Computed values

At the r2SCAN+rVV10 level, YMn2B2 [I4/mmm] shows an electronic density of states near the Fermi level (within about 0.4 eV) of 0.452 states/eV per atom, a spin polarization around the Fermi energy of -17.54 % and a largest atomic spin magnetic moment of 2.198 Bohr magnetons.
At the r2SCAN level, CoCsS3Yb [Cmcm] (remark: doubtful: it relaxed to a cell whose proportions differ from the given one's by over 8%) shows an electronic density of states near the Fermi level (within about 0.4 eV) of 0.785 states/eV per atom, a spin polarization around the Fermi energy of -67.25 % and a largest atomic spin magnetic moment of 2.410 Bohr magnetons.
At the PBEsol level, a neutral gold-on-silicon antisite in AuLaSi [P63mc] (24 atoms per supercell) shows an electronic density of states near the Fermi level (within about 0.4 eV) of 0.590 states/eV per atom.
At the r2SCAN-L level, a neutral nitrogen vacancy (site 1 of 2) in N4Y3Zr2 [P-3m1] (36 atoms per supercell) shows an electronic density of states near the Fermi level (within about 0.4 eV) of 0.447 states/eV per atom.
At the MVS level, Al3Ir2La [P6/mmm] shows an electronic density of states near the Fermi level (within about 0.4 eV) of 0.484 states/eV per atom.
At the HSE06 level, the neutral magnesium self-interstitial in GaIn2Mg5 [C2/m] (32 atoms per supercell) shows an electronic density of states near the Fermi level (within about 0.4 eV) of 0.303 states/eV per atom.
According to HSE06, InPd4Y5 [P4/mmm] has an electronic density of states near the Fermi level (within about 0.4 eV) of 0.509 states/eV per atom.
According to r2SCAN+rVV10, bismuth replacing germanium in Fe13Ge3 [Pm-3m] (1 out of 6) has an electronic density of states near the Fermi level (within about 0.4 eV) of 0.643 states/eV per atom, a spin polarization around the Fermi energy of -43.69 % and a largest atomic spin magnetic moment of 2.881 Bohr magnetons.
At the rev-vdW-DF2 level, lithium replacing tantalum (site 2 of 2) in 6R-S2Ta (1 out of 8) shows an electronic density of states near the Fermi level (within about 0.4 eV) of 0.456 states/eV per atom.
According to WC, Al2O6PbSr [Fm-3m] has an electronic density of states near the Fermi level (within about 0.4 eV) of 0.613 states/eV per atom.
At the MS2 level, Ru17Zr [P-6m2] (widely separated impurity pair) shows an electronic density of states near the Fermi level (within about 0.4 eV) of 0.868 states/eV per atom.
According to r2SCAN, Ta6C5N [Amm2] has an electronic density of states near the Fermi level (within about 0.4 eV) of 0.435 states/eV per atom and an E_mix (ref. TaN and TaC, both P-62m) of -23.66 meV per atom.